First-principles data

1. P substituting for Si at the coincidence interface of tetragonal MoSi2(110) with Ti-terminated TiN(111), one solute atom per 0.71 nm², matched at 4:9 surface cells, rotated by 0.1°, TiN strained by 0.9% and 0.6%: r2SCAN meta-GGA (remark: not checked against measurements; an idealized interface, with no sites tried inside the TiN) segregation energy from a substitutional site in bulk MoSi2 (negative if bound) (most stable site) -0.65 eV
2. ferroelectric Pca2_1 Hf₀.₅Zr₀.₅O₂(001) film sandwiched between W(110) electrodes under short-circuit conditions, 8 cation planes thick, ordered alloy, bcc W strained to fit the film, abrupt single-domain model, polarization counted from cubic fluorite, with W in place of all the outermost cations and 1 O added for each outermost cation at its top interface, polarized away from the top interface, planes counted from the interface that the polarization points away from: r2SCAN+rVV10 (remark: not checked against measurements; the film became distorted at an interface) density of states at the Fermi level in cation plane 1 0.74 per eV per cation, density of states at the Fermi level in cation plane 2 0.015 per eV per cation, density of states at the Fermi level in cation plane 3 0.0010 per eV per cation, density of states at the Fermi level in cation plane 4 6.9e-05 per eV per cation, density of states at the Fermi level in cation plane 5 5.3e-05 per eV per cation, density of states at the Fermi level in cation plane 6 0.00060 per eV per cation